First-principles data

crystal	functional	shortest adsorbate-to-substrate Co–Al bond distance [angstrom]	nearest-neighbour distance from adsorbate Co to surface Co [angstrom]	shortest adsorbate-to-substrate C–Co bond distance [angstrom]	longest Co-C bond length in the adsorbate [angstrom]	longest C-O bond length in the adsorbate [angstrom]
Co(CO)3 adsorbed on Al/Co-terminated CoAl(110)	rev-vdW-DF2	2.39	2.40	1.90	1.88	1.19